With r2SCAN meta-GGA, we obtain for orthorhombic SrMg2Hg6 [Immm] (+3.6% (001) biaxial strain) (remark: doubtful) a strain energy of 9.552 meV per atom.
With r2SCAN+D3(BJ), we obtain for C9H9NO2 [P-1] (-2.4% biaxial strain in the (001) plane) a strain energy of 0.985 meV per atom and an avg. in-plane stress (+ = tension) of -0.820 GPa.
Calculations on hexagonal MnCoGe [P6_3/mmc] (-2.25% [11-20] uniaxial strain) with r2SCAN meta-GGA (remark: doubtful) yield a strain energy of 4.270 meV per atom and a uniaxial normal stress (compression negative) of -4.811 GPa.
Calculations on Mn2PdNiSb2 [R3m] (+2% biaxial strain in the (0001) plane, other dimensions held) with MACE-MPA-0 (machine-learned potential) yield a strain energy of 9.668 meV per atom and an avg. in-plane stress (+ = tension) of 3.934 GPa.
With PET-MAD-S 1.6+D3(BJ) (machine-learned potential), we obtain for AlIn3Br12 [C2] (+1.6% biaxial strain in the (100) plane) a strain energy of 2.627 meV per atom and an avg. in-plane stress (+ = tension) of 0.849 GPa.
Calculations on orthorhombic HfTiGe2O8 [Imm2] (+1.5% (001) biaxial strain) with BEEF-vdW yield a strain energy of 4.224 meV per atom and an avg. in-plane stress (+ = tension) of 4.375 GPa.
With PET-OMAD-S (machine-learned potential), we obtain for orthorhombic Ba4Zn3Al [Pmm2] ([100], [001] shear strain component = +1.5%) a strain energy of 0.087 meV per atom and a shear component of the stress tensor of 0.084 GPa.
Calculations on PtO2 [Pa-3] (+2.4% biaxial strain in the (111) plane) with mBEEF yield a strain energy of 18.34 meV per atom and an avg. in-plane stress (+ = tension) of 12.38 GPa.
With r2SCAN+D3(BJ), we obtain for Zr4S2Se5Te [P3m1] (+1.5% biaxial strain in the (0001) plane) a strain energy of 4.688 meV per atom and an avg. in-plane stress (+ = tension) of 1.969 GPa.
Calculations on tetragonal BaZn2Bi2 [I4/mmm] (+0.5% [110] uniaxial strain) with MACE-MPA-0 (machine-learned potential) yield a strain energy of 0.042 meV per atom and a uniaxial normal stress (compression negative) of 0.092 GPa.
Calculations on Hg3ZnS2Se2 [Cmm2] (-3% uniaxial strain along [100]) with Stillinger-Weber (force field) yield a strain energy of 4.054 meV per atom and a uniaxial normal stress (compression negative) of -1.511 GPa.
Calculations on Hg4STe3 [P-43m] (+1.5% biaxial strain in the (001) plane, other dimensions held) with SevenNet-l3i5+D3(BJ) (machine-learned potential) yield a strain energy of 3.734 meV per atom and an avg. in-plane stress (+ = tension) of 1.173 GPa.
With PET-MAD-S 1.6 (machine-learned potential), we obtain for orthorhombic RuIr3O8 [Immm] (-2% (100) biaxial strain) a strain energy of 11.94 meV per atom and an avg. in-plane stress (+ = tension) of -9.441 GPa.
Calculations on triclinic C9H5N [P-1] (+1.5% (001) biaxial strain) with r2SCAN+rVV10 yield a strain energy of 0.240 meV per atom and an avg. in-plane stress (+ = tension) of 0.204 GPa.
Calculations on tetragonal InBi (indium bismuthide) [P4/nmm] (+0.8% (110) biaxial strain) with DFT-LDA yield a strain energy of 0.846 meV per atom and an avg. in-plane stress (+ = tension) of 0.534 GPa.
Calculations on rhombohedral CdCN2 (cadmium cyanamide) [R-3m] (-1.6% (0001) biaxial strain) with vdW-DF-cx yield a strain energy of 2.882 meV per atom and an avg. in-plane stress (+ = tension) of -2.197 GPa.
Calculations on orthorhombic lutetium nickelate ([010], [100] shear strain component = +4.5%) with PET-OMat-S (machine-learned potential) yield a strain energy of 6.421 meV per atom and a shear component of the stress tensor of 4.315 GPa.
With PET-OMat-S (machine-learned potential), we obtain for tetragonal USbBi [P4/nmm] (+3.6% (001) biaxial strain) a strain energy of 34.20 meV per atom and an avg. in-plane stress (+ = tension) of 4.874 GPa.
Calculations on triclinic BaSrY2O5 [P-1] (+0.75% (001) biaxial strain) with PET-OMat-S (machine-learned potential) yield a strain energy of 0.821 meV per atom and an avg. in-plane stress (+ = tension) of 1.016 GPa.
Calculations on a sheet of As2Se3 (+1.2% biaxial strain in its plane) with r2SCAN meta-GGA yield a strain energy of 1.466 meV per atom and an average in-plane stress (tensile positive) of 0.569 N/m.
Calculations on orthorhombic La3TiO4Cl5 [Pnma] (-2% (100) biaxial strain) with PET-OMat-S (machine-learned potential) yield a strain energy of 5.582 meV per atom and an avg. in-plane stress (+ = tension) of -2.310 GPa.
Calculations on orthorhombic Fe2Pd3Pt2Ni [Amm2] (-4.5% [010] uniaxial strain) with EAM (force field) yield a strain energy of 15.69 meV per atom and a uniaxial normal stress (compression negative) of -8.700 GPa.
Calculations on trigonal Cd2Be4Se3Te3 [P3m1] (+0.8% (0001) biaxial strain) with GAM yield a strain energy of 0.650 meV per atom and an avg. in-plane stress (+ = tension) of 0.707 GPa.
Calculations on NaCaIrH6 [P4/nmm] (-0.8% biaxial strain in the (001) plane) with CHGNet 0.3.0 (machine-learned potential) yield a strain energy of 0.136 meV per atom and an avg. in-plane stress (+ = tension) of -0.243 GPa.
With SevenNet-0 (machine-learned potential), we obtain for monoclinic BaIn2O4 [P2_1/m] (under biaxial strain of +1.6% in the (100) plane, other dimensions fixed) a strain energy of 5.512 meV per atom and an avg. in-plane stress (+ = tension) of 3.223 GPa.
Calculations on orthorhombic Si2CP4 [Aea2] ([010], [100] shear strain component = +1.8%) with r2SCAN meta-GGA yield a strain energy of 0.131 meV per atom and a shear component of the stress tensor of 0.112 GPa.
With PET-OMat-S (machine-learned potential), we obtain for rhombohedral Cu3Ag3In2 [R-3m] (-3% (10-10) biaxial strain) a strain energy of 11.33 meV per atom and an avg. in-plane stress (+ = tension) of -3.849 GPa.
Calculations on orthorhombic Mo4Ir2PtAg [Pmm2] (+0.75% (001) biaxial strain) with SevenNet-0 (machine-learned potential) yield a strain energy of 1.664 meV per atom and an avg. in-plane stress (+ = tension) of 2.313 GPa.
With SevenNet-l3i5 (machine-learned potential), we obtain for perovskite-type Mn4C (+3.6% strain along the [001] axis, no transverse cell relaxation) a strain energy of 12.83 meV per atom and a uniaxial normal stress (compression negative) of 9.859 GPa.
Calculations on tetragonal KLaSn2O6 [P4/mmm] (-1.2% [100] uniaxial strain) with MACE-MPA-0 (machine-learned potential) yield a strain energy of 1.487 meV per atom and a uniaxial normal stress (compression negative) of -2.911 GPa.
Calculations on orthorhombic BaLuAgS3 [Cmcm] (under biaxial strain of +1% in the (001) plane, other dimensions fixed) with MACE-MPA-0+D3(BJ) (machine-learned potential) yield a strain energy of 1.923 meV per atom and an avg. in-plane stress (+ = tension) of 1.309 GPa.
With PET-OMAD-S (machine-learned potential), we obtain for hexagonal Y6NiGe2 [P-62m] (+2% (10-10) biaxial strain) a strain energy of 5.296 meV per atom and an avg. in-plane stress (+ = tension) of 1.704 GPa.